First-principles data

TaNb2Ru5 (Pbam), (100) surface, 5.4 Å film by HSE06 → work function 4.16 eV
Hf3Sn2S7Se3 (P3m1) by HSE06+D3(BJ) → theoretical widest gap near the Fermi level 1.043 eV, theoretical gap between filled and empty levels 1.043 eV
monoclinic Cd1 O4 Sn1 Zn2 (Pm), neutral v(Zn) defect (site 1 of 2), 32-atom host supercell by B1WC (remark: doubtful: a label or description may not fit the structure that was computed) → theoretical widest gap near the Fermi level 1.202 eV, theoretical gap between filled and empty levels 1.202 eV
trigonal Al2 Co3 Mn1 (P-3m1), Ga(Al) defect (site 3 of 3), 1 out of 12 by PBEsol → density of states within about 0.4 eV of the Fermi level 0.607 states/eV per atom, spin polarisation near the Fermi level 55.80 %, net spin moment of the cell 24.6 μB, largest spin moment on one atom 2.682 μB
cubic potassium tantalate (Pm-3m) by r2SCAN → longitudinal speed of sound in a polycrystal 7.476 km/s, transverse speed of sound in a polycrystal 4.397 km/s, elastic Debye temperature 620.9 K [experimental value: Debye temperature = 594 K (cubic perovskite, from elastic constants, low-temperature limit)]
Ta2WSi2 (P4/mbm), (100) surface, 13.1 Å film by HISS → density of states within about 0.2 eV of the Fermi level 0.279 states/eV per atom
orthorhombic Ge1 Ni3 Pd2 Si3(010) slab (Amm2), slab thickness = 21.5 Å by PET-OMat-S (machine-learned potential) → surface energy 1.41 J/m²
rhombohedral C3 N1 Ti2 V2(11-20) slab (R-3m), slab thickness = 5.9 Å by PBEsol+DMFT → largest lasting moment of a d shell in the paramagnet 0.188 μB, largest instantaneous moment of a d shell 1.753 μB, mass enhancement of the quasiparticles 1.203
tetragonal Fe2 Mn2 Ni3 (I4mm) by MACE-MPA-0 (machine-learned potential) → shear modulus (Hill average) 89.76 GPa, Young's modulus (Hill average) 219.2 GPa, elastic constant C11 263.1 GPa, elastic constant C12 25.70 GPa, elastic constant C13 92.17 GPa, elastic constant C33 237.5 GPa
orthorhombic Mg1 O3 V1 (Cmcm), Na(Mg) defect, 1 out of 6 by PBEsol → substitution energy 1.32 eV
β-zinc diphosphide (P21/c), Al(Zn) defect (site 1 of 2), 1 out of 8 by rMS-RPBEl (remark: doubtful: it includes the strain energy of another functional's geometry) → substitution energy 0.32 eV
tetragonal Al5 Ta1 Ti4 (P4/mmm) by PBEsol → density of states within about 0.4 eV of the Fermi level 0.808 states/eV per atom